Simulation summary

Task: estimate the r2SCAN+U ΔSCF, scaled to measurement result for trisodium borate (#176).
Answer: lowest Eu²⁺ 4f–5d absorption energy 1.45 eV and spectral position of the Eu(II) 5d-4f emission 0.75 eV

Task: estimate the r2SCAN+U ΔSCF, scaled to measurement result for potassium bromide (#194).
Answer: lowest Eu²⁺ 4f–5d absorption energy 3.07 eV and spectral position of the Eu(II) 5d-4f emission 2.91 eV